Computed values

1. melt-quenched amorphous InGaZnO4 (quench rate 270 K/ps), O atom (bonded to 1 In and 2 Ga; 2.70 Å from the defect) at interstitial H (charge -1; as H on metal; nearest metals Ga at 1.7 Å, Ga at 1.8 Å, Ga at 2.5 Å, In at 2.8 Å and Ga at 3.2 Å): LAK on r2SCAN geometries (remark: such values missed their lab check; a learned potential made the glass; usually not the lowest form at this charge; includes a lasting rearrangement of the glass) quadrupole coupling C_Q of ¹⁷O 4.94 MHz
2. amorphous 3:1:2 indium-gallium-zinc oxide, O atom (bonded to 2 In and 2 Zn at 1.86 to 2.35 Å), defect-free, melt-quenched sample 3: HSE06 on r2SCAN geometries (remark: such values missed their lab check; a learned potential made the glass) quadrupole coupling C_Q of ¹⁷O -3.24 MHz